Crystal; Symmetry; System; Method; Result
monoclinic Hf₇Sn₃O₂₀; P2/c, no. 13; -; DFT-HSE06; volume 12.2 Å³ per atom
LuNi7O12; Im-3; (310) surface; DFT-r2SCAN; surface energy 1.72 J/m²
NaCu3TiSe4; P-43m; temperature: 300; Boltzmann equation in PET-MAD, on a structure that the potential relaxed and DFT didn't; "mean lattice thermal conductivity at 300 K by the Boltzmann equation in a learned potential 1.77 W/(m K); lattice thermal conductivity in its best direction at 300 K by the Boltzmann equation in a learned potential 1.77 W/(m K); lattice thermal conductivity in its worst direction at 300 K by the Boltzmann equation in a learned potential 1.77 W/(m K); ratio of the best direction's lattice thermal conductivity to the worst's at 300 K by the Boltzmann equation in a learned potential 1.00; mean lattice thermal conductivity with one isotope of each element at 300 K by the Boltzmann equation in a learned potential 1.79 W/(m K); mean width of the phonons, as a share of their frequency, at 300 K by the Boltzmann equation in a learned potential 3.44 %"
KFe2As2; I4/mmm; -; DFT-r2SCAN; "density 4.62 g/cm³; energy above competing phases -79 meV/atom; cohesive energy 3.58 eV/atom"
orthorhombic Fe₂F₇; Imma, no. 74; -; r2SCAN+U; net magnetic moment 0.11 μB per atom
tetragonal KFe₂P₂; I4/mmm, no. 139; -; DFT-r2SCAN; "shear modulus 29 GPa; Young's modulus 70 GPa"
orthorhombic GaAlF₆; Imma, no. 74; -; DFT-HSE06; "lattice thermal conductivity along a at 300 K by the Boltzmann equation in HSE06 8.88 W/(m K); lattice thermal conductivity along b at 300 K by the Boltzmann equation in HSE06 9.31 W/(m K); lattice thermal conductivity along c at 300 K by the Boltzmann equation in HSE06 8.09 W/(m K); free path beyond which half of the heat is carried at 300 K by the Boltzmann equation in HSE06 35.0 nm; mean lattice thermal conductivity with one isotope of each element at 300 K by the Boltzmann equation in HSE06 8.79 W/(m K); share of the heat-carrying phonons' scattering that is by four-phonon collisions at 300 K by the Boltzmann equation in HSE06 6.2 %"
monoclinic La₂Ti₂O₇; P2₁, no. 4; gap: HSE06, wavelength: 193, period: 100, width: 30, height: 150; r2SCAN with the gap of HSE06, with independent particles; "film's refractive index n at 193 nm 2.36; film's extinction coefficient k at 193 nm 1.20"
orthorhombic MgCd₂As₂; Ibca, no. 73; temperature: 300; Boltzmann equation in r2SCAN; "mean lattice thermal conductivity in r2SCAN at 300 K 0.85 W/(m K); lattice thermal conductivity in its worst direction at 300 K by the Boltzmann equation in r2SCAN 0.78 W/(m K); ratio of the best direction's lattice thermal conductivity to the worst's at 300 K by the Boltzmann equation in r2SCAN 1.17; mean width of the phonons, as a share of their frequency, at 300 K by the Boltzmann equation in r2SCAN 5.06 %; share of the lattice thermal conductivity that is tunnelling between modes at 300 K by the Boltzmann equation in r2SCAN 28.77 %"
hexagonal Rb₆CaO₄; P6₃mc, no. 186; temperature: 300; Boltzmann equation in PET-MAD, on a structure that the potential relaxed and DFT didn't; "share of the lattice thermal conductivity that is tunnelling between modes at 300 K by the Boltzmann equation in a learned potential 30.89 %; share of the heat-carrying phonons' scattering that is by four-phonon collisions at 300 K by the Boltzmann equation in a learned potential 17.7 %; free path beyond which half of the heat is carried at 300 K by the Boltzmann equation in a learned potential 13.2 nm; lattice thermal conductivity along a at 300 K by the Boltzmann equation in a learned potential 0.82 W/(m K); lattice thermal conductivity along b at 300 K by the Boltzmann equation in a learned potential 0.82 W/(m K); lattice thermal conductivity along c at 300 K by the Boltzmann equation in a learned potential 0.95 W/(m K)"
monoclinic Cs₂SnGeTe₄; P2₁/c, no. 14; temperature: 300; r2SCAN+rVV10; lattice thermal conductivity along c at 300 K by the Boltzmann equation in r2SCAN 0.21 W/(m K)
orthorhombic CdBe₃Se₄; Pmn2₁, no. 31; carriers: holes; PBEsol, with HSE06's band energies; "hole mobility from full matrix elements, along the best axis 200 cm²/(V s); weighted hole mobility, the mobility times the density-of-states mass to the power 3/2 55 cm²/(V s); momentum relaxation time of holes 38 fs; size of the Seebeck coefficient with 10¹⁸ holes per cm³, by that model 390 μV/K; acoustic phonons' share of the holes' resistance, to the nearest 5% 5 %; holes' density-of-states mass on HSE06's bands 0.61 mₑ"
orthorhombic Li₃UF₆; Cmcm, no. 63; -; r2SCAN+U; formation energy -3.48 eV per atom
monoclinic Ta₄O; C2/m, no. 12; (1 1 0) facet; DFT-PBEsol; surface energy 1.97 J/m²
rhombohedral Pb₄Bi₃; R-3, no. 148; -; r2SCAN+rVV10; bulk modulus 39 GPa
Sr6PbFe4O10Br4Cl2; P-4m2; -; r2SCAN+U; formation energy -2.30 eV per atom